Calculated properties

[PBEsol] Al–Gd co-doped polar o-phase ZrO2 (Pca2_1) with Al on 3.12% and Gd on 3.12% of cation sites, compensated by vacancies on 1.56% of O sites, stress-free, one quasi-random Zr30AlGdO63 cell, uniform polarization reversal with oxygen crossing the cation planes, through Pbcm (remark: not checked against measurements): switching barrier E_b = 118.6 meV per formula unit, ΔE(reversed − initial), same dopant site occupancy = -0.3 meV per formula unit, ½ΔP on switching, c-axis component = 69.6 μC/cm2
[r²SCAN] polar orthorhombic HfO2 (space group 29) with cation-site Mg at 3.12% and compensating O vacancies on 1.56% of the O sublattice, (111) film at -1% biaxial strain, one quasi-random Hf31MgO63 cell, uniform polarization reversal through the tetragonal structure (remark: not checked against measurements): switching barrier E_b = 69.9 meV per formula unit, ΔE(reversed − initial), same dopant site occupancy = 11.0 meV per formula unit, ½ΔP on switching, c-axis component = 50.1 μC/cm2
[LDA] wz-AlN:Ca,Si with 25% Ca and 25% Si as percentages of all cation sites, stress-free, one quasi-random Al24Ca12Si12N48 cell, uniform polarization reversal through the layered hexagonal structure (remark: not checked against measurements): switching barrier E_b = 270.5 meV per formula unit, ΔE(reversed − initial), same dopant site occupancy = 6.4 meV per formula unit, ½ΔP on switching, c-axis component = 121.4 μC/cm2
[r2SCAN+rVV10] polar orthorhombic HfO2 (space group 29) with cation-site Bi at 6.25% and compensating O vacancies on 1.56% of the O sublattice, stress-free, one quasi-random Hf30Bi2O63 cell, uniform polarization reversal through the tetragonal structure (remark: not checked against measurements; the tetragonal structure is distorted): switching barrier E_b = 87.0 meV per formula unit, ΔE(reversed − initial), same dopant site occupancy = 48.0 meV per formula unit, ½ΔP on switching, c-axis component = 48.2 μC/cm2
[LDA] HfO2 in the polar orthorhombic Pca2_1 phase, (111) film at +2% biaxial strain, uniform polarization reversal with oxygen crossing the cation planes, through Pbcm (remark: not checked against measurements): switching barrier E_b = 185.2 meV per formula unit, ½ΔP on switching, c-axis component = 70.2 μC/cm2
[HSE06 on r2SCAN+rVV10 geometries] wurtzite GaN with Hf on 18.8% of the cation sites and compensating vacancies on 6.25% of the cation sites, stress-free, one quasi-random Ga36Hf9N48 cell, uniform polarization reversal through the layered hexagonal structure (remark: not checked against measurements): switching barrier E_b = 239.7 meV per formula unit
[LDA] wurtzite AlN with Ca on 4.17% of the cation sites and O on 4.17% of the anion sites, stress-free, one quasi-random Al46Ca2N46O2 cell, lowest unconstrained path found for polarization reversal in 48 formula units (remark: not checked against measurements): switching barrier E_b = 84.8 meV per formula unit
[r²SCAN] wurtzite Al0.67Sc0.33N with Y on 16.7% of the cation sites, stress-free, one quasi-random Al24Sc16Y8N48 cell, uniform polarization reversal through the layered hexagonal structure (remark: not checked against measurements): switching barrier E_b = 97.8 meV per formula unit, ΔE(reversed − initial), same dopant site occupancy = -0.8 meV per formula unit
[PBEsol] wz-GaN:Zn,Ta with 4.17% Zn and 2.08% Ta as percentages of all cation sites, stress-free, one quasi-random Ga45Zn2TaN48 cell, uniform polarization reversal through the layered hexagonal structure (remark: not checked against measurements): switching barrier E_b = 422.2 meV per formula unit, ΔE(reversed − initial), same dopant site occupancy = 0.6 meV per formula unit, ½ΔP on switching, c-axis component = 132.7 μC/cm2
[r²SCAN] wurtzite AlN containing 50 at.% erbium relative to total cations, stress-free, one quasi-random Al24Er24N48 cell, lowest unconstrained path found for polarization reversal in 48 formula units (remark: not checked against measurements): switching barrier E_b = 39.2 meV per formula unit
[LDA] ZrO2 in the polar orthorhombic Pca2_1 phase, (111) film at +2% biaxial strain, lowest unconstrained path found for polarization reversal in 32 formula units (remark: not checked against measurements): switching barrier E_b = 24.6 meV per formula unit
[r2SCAN+rVV10] layered Y-doped Pca2₁ HfO2, Y on 6.25% of cation sites filling adjacent cation planes ⊥ b in turn, with compensating vacancies on 1.56% of O sites, stress-free, Hf30Y2O63 cell, uniform polarization reversal with the polar and spacer layers swapping roles (remark: not checked against measurements; another path to the same state is lower): switching barrier E_b = 101.8 meV per formula unit